First-principles data

[SevenNet-l3i5 (machine-learned potential)] ScNbO4 [Cmmm]: shear modulus (Hill average) = 81.08 GPa, Young's modulus (Hill average) = 212.3 GPa
[DFT (PBE)] K2NaCl3 [P-3m1], +0.75% biaxial strain parallel to (0001): volume = 29.0 Å³/atom